SnSiO4 [I-4], Bi_Si, site fraction 1/5; DFT (PBEsol); a-axis lattice constant 5.390 Å; unit-cell parameter c 7.832 Å; doped-site bond distance d_avg, averaged over the 4 nearest neighbours 2.095 Å; ΔV/V (per-atom volumes) 6.375 %
GaAlPAs [Pmm2], O_i^×, 32-atom supercell, referenced to the pure elements; DFT (PBEsol); ΔE_f -2.0 eV
HfSeTe, Cl substituting for Te in a sheet, 14.3% Cl; DFT (PBE) (remark: doubtful); work function φ 4.5 eV
MoW3S8 [R3m], isolated sheet, number of layers: 1; DFT-LDA; EA 4.3 eV